rhombohedral CdAlAsSe [R3m] was studied in AMSET (on r²SCAN's bands), where its electron drift mobility in the PV cell equals 653.1 cm²/(V s) and its μ$_h$ in the photovoltaic cell equals 79.9 cm²/(V s).
Within r²SCAN+rVV10, triclinic Li$_2$(NH$_3$)$_8$Te$_2$ [P$\bar{1}$] is found to have a crystallographic density D$_x$ of 1.88 g/cm3, an energy above the convex hull of competing phases of -30 meV/atom and a cohesive energy (E$_{coh}$) of 3.30 eV per atom.
The (110) surface of Co3SnB [Pm-3m] was studied in r²SCAN, where its E$_{surf}$ equals 2.00 J/m².
Within r²SCAN, monoclinic K$_3$SbO$_4$ [P2/c] is found to have a shear elastic modulus of 21 GPa and an elastic modulus (E) of 57 GPa.
Within r²SCAN, the orthorhombic Na$_2$Zn$_2$Si$_2$O$_7$(001) surface [C222$_1$] (remark: may be polar) is found to have an E$_{surf}$ of 1.20 J/m².
Within HSE06, monoclinic ZrSi$_2$O$_6$ [C2/c] is found to have a volume of 12.9 Å3/atom.
Fe9O10 [P-1] was studied in r²SCAN+U, where its volume equals 10.4 Å3/atom.
rhombohedral sodium indate [R$\bar{3}$m] was studied in r²SCAN, where its shear elastic modulus equals 64 GPa and its elastic modulus (E) equals 159 GPa.
Within r²SCAN, Ba2MnS3 [Pnma] is found to have a magnetic moment per atom of 0.00 μ_B/atom.
Within r²SCAN, hexagonal Mn$_3$Sb [P6$_3$/mmc] is found to have a ΔH$_f$ of -0.03 eV per atom.
Within r²SCAN+rVV10, rhombohedral HgIn$_2$Te [R$\bar{3}$m] is found to have a magnetic moment per atom of 0.00 μ_B/atom.
Within r²SCAN, L21 Pd$_2$MnAl is found to have a calculated bandgap of 0.00 eV.